{"compound": "C15 LaOs2", "space_group": "Fd-3m", "method": "r2SCAN, from the Fermi surface", "directionally averaged Drude plasma energy [eV]": 4.15}